Calculated properties

compound; system; functional; remark; infrared intensity per cell of a single line as high as the gain peak [km/mol]
α-cristobalite SiO2(101) with 4.9 single silanols per nm²; "gain peak (mostly the O-H stretch of weakly hydrogen-bonded OH bonded to Si; the 3rd highest in wavenumber of 3 such) in the infrared difference spectrum (after less before, reacting groups only, field normal to the surface, 20 cm-1 line width) of the step Zr-O-H* + HfCl4 → Zr-O-HfCl3* + HCl (earlier: ZrCl4 binds at O-H and loses Cl as HCl, then H2O replaces the grafted group's Cl with OH, releasing HCl (three times)), 1.6 nm² cell"; r²SCAN+rVV10; "not checked against measurements; the product may have lower forms"; 160
clean Ge(001)-(2×1) surface; gain peak (mostly the symmetric Ge-H stretch of GeH3 bonded to Ge) in the infrared difference spectrum (after less before, reacting groups only, field normal to the surface, 20 cm-1 line width) of the step GeH4(g) → GeH3* + H* (at the two atoms of one dimer (bare Ge and bare Ge)), 2.6 nm² supercell; r²SCAN+rVV10; "not checked against measurements; the product may have lower forms"; 32